Crystal  Symmetry  System  Theory  Remark  Result
TaRh2  Pnma  -  HISS  -  density of electronic states g(E) within roughly 0.4 eV on either side of the Fermi level 0.399 states/eV per atom
SrLaAg10  Pmmm  -  optPBE-vdW  -  density of electronic states g(E) within roughly 0.4 eV on either side of the Fermi level 0.513 states/eV per atom
Ti2PdN  P63/mmc  -  DFT-PBEsol  -  density of electronic states g(E) within roughly 0.4 eV on either side of the Fermi level 0.762 states/eV per atom
Si2C  I41/amd  -  LDA+SOC  -  density of electronic states g(E) within roughly 0.4 eV on either side of the Fermi level 0.241 states/eV per atom
Hf3Ge2  P4/mbm  Ta-for-Hf substitution (6-fold site), 4.17% Ta  hybrid DFT (HSE06)  -  density of electronic states g(E) within roughly 0.4 eV on either side of the Fermi level 0.466 states/eV per atom
Hf2Zr3MoN6  P31m  neutral Hf vacancy, 36-atom cell  v2-sregTM  -  density of electronic states g(E) within roughly 0.4 eV on either side of the Fermi level 0.397 states/eV per atom
SrPdRhGe2  P4/nmm  neutral N interstitial, 30-atom cell  rev-vdW-DF2  -  density of electronic states g(E) within roughly 0.4 eV on either side of the Fermi level 0.395 states/eV per atom
Rh4ScSn7  Amm2  far pair  optPBE-vdW  -  density of electronic states g(E) within roughly 0.4 eV on either side of the Fermi level 0.437 states/eV per atom
CaGa4  Fmmm  -  DFT (LDA)  -  density of electronic states g(E) within roughly 0.4 eV on either side of the Fermi level 0.234 states/eV per atom
Nb3CN2  P21  H substituting for N (site 1 of 2), 1 in 8  DFT-PBEsol  -  density of electronic states g(E) within roughly 0.4 eV on either side of the Fermi level 0.373 states/eV per atom
LaRhGa3  I4mm  -  DFT-PBEsol  -  density of electronic states g(E) within roughly 0.4 eV on either side of the Fermi level 0.575 states/eV per atom
CrPt3  I4/mmm  neutral Pt antisite on the Cr site, 32-atom cell  hybrid DFT (HSE06)  -  density of electronic states g(E) within roughly 0.4 eV on either side of the Fermi level 0.707 states/eV per atom; spin polarisation of the electronic states near the Fermi level -1.63 %; total magnetic moment per cell 4.256 μB; maximum site-projected spin moment 3.495 μB
Ti3Nb13  Amm2  Ta-for-Nb substitution (site 3 of 7), 1 in 26  rev-vdW-DF2  -  density of electronic states g(E) within roughly 0.4 eV on either side of the Fermi level 1.509 states/eV per atom
Pt3Al  I4/mcm  Mn-for-Al substitution, 1 in 8  N12  doubtful: the cell's symmetry or starting geometry may have kept it from a lower structure  density of electronic states g(E) within roughly 0.4 eV on either side of the Fermi level 0.668 states/eV per atom; spin polarisation of the electronic states near the Fermi level 8.14 %
Ba2ScZrO6  Fm-3m  Ti-for-Zr substitution, 1 in 4  DFT (r2SCAN)  doubtful  density of electronic states g(E) within roughly 0.4 eV on either side of the Fermi level 0.541 states/eV per atom; total magnetic moment per cell 3.983 μB; maximum site-projected spin moment 0.246 μB
ordered RuGe0.25Si0.75  P4/mmm  In-for-Ge substitution, 1 in 4  BEEF-vdW  -  density of electronic states g(E) within roughly 0.4 eV on either side of the Fermi level 0.222 states/eV per atom